DFT results

formula	system	functional	remark	result
W(110)/a-Al2O3/W(110) stack with 6.2 extra O atoms per nm²	O atom (bonded to 4 Al at 1.77 to 2.22 Å; 5.4 Å into the amorphous Al2O3 from the electrode's outer plane) in a stack	r²SCAN ΔSCF	atoms' shifts narrowly missed their lab check; one small model of the interface; the stack has a lower, rebuilt form; the oxide's binding energies are probably too high	O 1s binding energy relative to the Fermi level, calibrated to one measured line 531.97 eV
α-cristobalite SiO2(101) with 4.9 single silanols per nm²	surface O atom (bonded to Si, and to Si of the adsorbate; level with the adsorbate-free surface's top heavy atom) beside the adsorbed product of the step O-SiMe2(NMe2)* + O3 → O-SiMe(NMe2)(CH2-OOOH)* (earlier: SiMe2(NMe2)2 binds at O-H and loses NMe2 as HNMe2), coverage 0.61 per nm²	r²SCAN ΔSCF on r²SCAN+rVV10 geometries	its lab check passed, but had no case like this; the product may have lower forms	O 1s XPS peak position on a binding-energy scale zeroed at the adsorbate-free surface's vacuum level and calibrated with one measured line 537.81 eV; O 1s binding energy shift relative to the substrate peak -0.17 eV; initial-state contribution to the O 1s core-level shift relative to the substrate peak -0.08 eV; O 1s final-state shift vs. the substrate line -0.09 eV
clean amorphous InGaZnO4 surface	surface O atom (bonded to 3 Zn, and to Si of the adsorbate; 1.6 Å below the adsorbate-free surface's top heavy atom) beside intact adsorbed SiHCl3, surface coverage 0.86 nm⁻²	r²SCAN ΔSCF on r²SCAN+rVV10 geometries	its lab check passed, but had no case like this; one small patch, and a learned potential made the glass; partly dissociated, with a bond stretched by over 18%; at best metastable, as a reacted form is lower	O 1s XPS peak position on a binding-energy scale zeroed at the adsorbate-free surface's vacuum level and calibrated with one measured line 537.64 eV; O 1s binding energy shift relative to the substrate peak 1.61 eV; initial-state contribution to the O 1s core-level shift relative to the substrate peak 1.21 eV; O 1s final-state shift vs. the substrate line 0.40 eV
(2×2)-O/Ru(0001) (0.25 ML, hcp hollow)	surface O atom (bonded to Ru, and to Ti of the adsorbate; 0.8 Å above the adsorbate-free surface's top heavy atom) beside intact adsorbed TiCl4, surface coverage 0.99 nm⁻²	r²SCAN ΔSCF on r²SCAN+rVV10 geometries	its lab check passed, but had no case like this; partly dissociated, with a bond stretched by over 18%; at best metastable, as a reacted form is lower; a bond of the surface opens	O 1s binding energy (referenced to the Fermi level, calibrated to one measured line) 529.70 eV
NH2- and NH-covered beta-phase Si3N4(0001) (6.0 and 6.0 per nm², respectively)	O atom (bonded to H and C; accepting an H bond from N, donating an H bond to O) of intact adsorbed hexafluoroacetylacetone (enol), surface coverage 0.67 nm⁻²	r²SCAN ΔSCF on r²SCAN+rVV10 geometries	its lab check passed, but had no case like this; at best metastable, as a reacted form is lower	O 1s XPS peak position on a binding-energy scale zeroed at the adsorbate-free surface's vacuum level and calibrated with one measured line 536.02 eV
am-HfO2 with a surface OH concentration of 6.7 per nm²	O atom (bonded to H and C; donating an H bond to O) of intact adsorbed EtCOOH, surface coverage 0.84 nm⁻²	PBEsol ΔSCF on r²SCAN+rVV10 geometries	its lab check passed, but had no case like this; one small patch, and a learned potential made the glass	O 1s XPS peak position on a binding-energy scale zeroed at the adsorbate-free surface's vacuum level and calibrated with one measured line 538.18 eV; O 1s binding energy shift relative to the substrate peak 3.66 eV
monoclinic ZrO2(-111) hydroxylated to 4.5 bridged OH groups/nm²	O atom (in C6H18N3O3Zr; bonded to H and O; accepting an H bond from O, donating an H bond to O) of the adsorbed product of the step O-Zr(NMe2)3* + O3 → O-Zr(NMe2)2(NMeCH2-OOOH)* (earlier: Zr(NMe2)4 binds at O-H and loses NMe2 as HNMe2), surface coverage 0.75 nm⁻²	PBEsol ΔSCF on r²SCAN+rVV10 geometries	its lab check passed, but had no case like this; the product may have lower forms; less sure, as electrons probably drifted into a level that the hole pulls down	O 1s XPS peak position on a binding-energy scale zeroed at the adsorbate-free surface's vacuum level and calibrated with one measured line 538.71 eV; O 1s binding energy shift relative to the substrate peak 3.89 eV
Si(100)-(2×1):H,OH with one of each on every dimer and all OH along the same edge of the row	O atom (bonded to C and Hf; accepting an H bond from O; one of 4 alike) of intact adsorbed Hf(OMe)4, surface coverage 0.85 nm⁻²	PBEsol ΔSCF on r²SCAN+rVV10 geometries	its lab check passed, but had no case like this	O 1s XPS peak position on a binding-energy scale zeroed at the adsorbate-free surface's vacuum level and calibrated with one measured line 536.05 eV
bare RuAl(110)	O atom (in C8H10O2Ru; bonded to C, and to Ru of the surface; one of 2 alike) of reacted tricarbonyl(2,3-dimethylbutadiene)ruthenium (split into C8H10O2Ru (on Al and Ru) and CO (on Ru)), coverage 1.00 per nm²	r²SCAN ΔSCF on r²SCAN+rVV10 geometries	its lab check passed, but had no case like this; other products may be lower	O 1s binding energy (referenced to the Fermi level, calibrated to one measured line) 530.71 eV
amorphous Al2O3 with 7.2 OH per nm²	surface O atom (bonded to 3 Al; accepting an H bond from O; 2.9 Å below the adsorbate-free surface's top heavy atom) beside reacted MeSO3H (split into CH3O3S (on Al) and H (on O)), coverage 0.90 per nm²	PBEsol ΔSCF on r²SCAN+rVV10 geometries	its lab check passed, but had no case like this; one small patch, and a learned potential made the glass; the surface is metastable, as it has a lower form; other products may be lower	O 1s XPS peak position on a binding-energy scale zeroed at the adsorbate-free surface's vacuum level and calibrated with one measured line 536.33 eV; O 1s binding energy shift relative to the substrate peak 0.29 eV
Mo(110) (clean surface)	O atom (in CO; bonded to C, and to 2 Mo of the surface) of the adsorbed product of the step Ru(dmbd)(CO)3 → Ru(dmbd)(CO)2* + CO* (dmbd = 2,3-dimethylbutadiene), surface coverage 0.89 nm⁻²	PBEsol ΔSCF on r²SCAN+rVV10 geometries	its lab check passed, but had no case like this; the product may have lower forms	O 1s binding energy (referenced to the Fermi level, calibrated to one measured line) 531.79 eV
gaseous carbonyl sulfide (COS)	O atom (bonded to C), isolated molecule	r²SCAN ΔSCF on r²SCAN+rVV10 geometries	-	O 1s CEBE (vs. vacuum, calibrated to one measured line) 540.43 eV; EB(O 1s) − EB(O 1s of O bonded to 2 H in gas-phase H2O) 0.53 eV; initial-state part of BE(O 1s) − BE(1s of O bonded to 2 H in H2O gas) 2.19 eV; core-hole screening part of the O 1s CLS relative to O coordinated to 2 H in an isolated H2O molecule -1.66 eV
GaN(0001), with OH on three in four of the top Ga atoms and H2O on the rest	surface O atom (bonded to Ga, and to Mo of the adsorbate; 0.1 Å below the adsorbate-free surface's top heavy atom) beside the adsorbed product of the step O-H* + MoO2Cl2 → O-MoO2Cl* + HCl, coverage 0.95 per nm²	PBEsol ΔSCF on r²SCAN+rVV10 geometries	its lab check passed, but had no case like this; the slab has an unscreened polarization field; the surface is metastable, as it has a lower form; the slab's own field lowers the top's lines by roughly 0.2 eV against the substrate's; the product may have lower forms	O 1s XPS peak position on a binding-energy scale zeroed at the adsorbate-free surface's vacuum level and calibrated with one measured line 535.15 eV
W(110) (clean surface)	O atom (bonded to 3 W of the surface) of adsorbed atomic O, surface coverage 0.88 nm⁻²	r²SCAN ΔSCF on r²SCAN+rVV10 geometries	its lab check passed, but had no case like this	O 1s binding energy (referenced to the Fermi level, calibrated to one measured line) 530.54 eV
pristine bixbyite-type In2O3(111)	surface O atom (bonded to H and 3 In; 0.1 Å above the adsorbate-free surface's top heavy atom) beside reacted acetic acid (split into C2H3O2 (on In) and H (on O)), surface coverage 0.56 nm⁻²	r²SCAN ΔSCF on r²SCAN+rVV10 geometries	other products may be lower	O 1s XPS peak position on a binding-energy scale zeroed at the adsorbate-free surface's vacuum level and calibrated with one measured line 537.15 eV; O 1s binding energy shift relative to the substrate peak 2.21 eV; initial-state contribution to the O 1s core-level shift relative to the substrate peak 1.05 eV; O 1s final-state shift vs. the substrate line 1.16 eV
Co(0001) (clean surface)	O atom (bonded to O, and to 2 Co of the surface) of intact adsorbed O2, surface coverage 1.19 nm⁻²	PBEsol ΔSCF on r²SCAN+rVV10 geometries	at best metastable, as a reacted form is lower	O 1s binding energy (referenced to the Fermi level, calibrated to one measured line) 531.06 eV
SiO2/4H-SiC(1-100) stack	mean line of the regular O atoms inside the amorphous SiO2 in a stack	HSE06 ΔSCF	one small model of the interface	O 1s binding energy relative to the 4H-SiC valence band maximum, calibrated to one measured line 530.67 eV
AlN(0001) with three OH and one H2O per four outermost Al atoms, one on each	surface O atom (bonded to H and Al; accepting an H bond from O; level with the surface's top heavy atom; one of 9 alike)	HSE06 ΔSCF on r²SCAN+rVV10 geometries	its lab check passed, but had no case like this; the slab has an unscreened polarization field; the surface is metastable, as it has a lower form	O 1s CEBE (vs. vacuum, calibrated to one measured line) 536.27 eV
(010)-oriented monoclinic ZrO2 between two (001)-oriented TiN electrodes	O atom (bonded to 3 Zr at 2.13 to 2.35 Å and 1 Ti at 2.15 Å; 2.2 Å into the monoclinic ZrO2(010) from the electrode's outer plane) in a stack	LAK ΔSCF on r²SCAN geometries	atoms' shifts narrowly missed their lab check; one small model of the interface; the stack has a lower, rebuilt form; the stack's own moments are left out; the oxide's binding energies are probably too high	O 1s binding energy relative to the Fermi level, calibrated to one measured line 531.09 eV
OH-covered β-Ga2O3(010) (terminal hydroxyl density 5.8 nm⁻², bridging hydroxyl density 5.8 nm⁻²)	surface O atom (bonded to H and Ga, and to Hf of the adsorbate; 0.3 Å below the adsorbate-free surface's top heavy atom; one of 2 alike) beside the adsorbed product of the step O-H* + Hf(NEtMe)4 → O-Hf(NEtMe)3* + HNEtMe, surface coverage 0.73 nm⁻²	HSE06 ΔSCF on r²SCAN+rVV10 geometries	its lab check passed, but had no case like this; the product may have lower forms	O 1s XPS peak position on a binding-energy scale zeroed at the adsorbate-free surface's vacuum level and calibrated with one measured line 536.70 eV; O 1s binding energy shift relative to the substrate peak 0.95 eV
bare TiN(100) surface	O atom (bonded to C, and to Ti of the surface; O-C 1.17 Å, O-surface Ti 2.45 Å; one of 3 alike) of intact adsorbed W(CO)6, surface coverage 0.86 nm⁻²	PBEsol ΔSCF on r²SCAN+rVV10 geometries	its lab check passed, but had no case like this	O 1s binding energy (referenced to the Fermi level, calibrated to one measured line) 533.28 eV
Rh(111) (clean surface)	O atom (bonded to 3 Rh of the surface) of adsorbed atomic O, surface coverage 1.01 nm⁻²	r²SCAN ΔSCF on r²SCAN+rVV10 geometries	-	O 1s binding energy (referenced to the Fermi level, calibrated to one measured line) 529.82 eV
bare MgO(100)	surface O atom (bonded to 5 Mg, and to Ga of the adsorbate; 0.2 Å above the adsorbate-free surface's top heavy atom) beside intact adsorbed GaMe3, coverage 0.71 per nm²	HSE06 ΔSCF on r²SCAN+rVV10 geometries	its lab check passed, but had no case like this	O 1s XPS peak position on a binding-energy scale zeroed at the adsorbate-free surface's vacuum level and calibrated with one measured line 534.30 eV; O 1s binding energy shift relative to the substrate peak 0.60 eV
Ir(111), with a quarter layer of O in fcc hollows (2×2)	O atom (in C2H3O; bonded to C, and to Ir of the surface) of reacted acetic acid (split into C2H3O (on Ir and O) and OH (on Ir)), coverage 0.98 per nm²	r²SCAN ΔSCF on r²SCAN+rVV10 geometries	other products may be lower	O 1s binding energy (referenced to the Fermi level, calibrated to one measured line) 531.17 eV